HSE06 run on Ca2H2O2ClBr [P3m1] finished: frequency of the lowest Γ-point optical mode (negative values denote imaginary frequencies) = 53.43 cm-1
SevenNet-l3i5 (machine-learned potential) run on Ni₄AuGa₃ [P4/mmm] (remark: without LO-TO splitting) finished: highest-frequency Γ mode without LO–TO splitting = 244 cm-1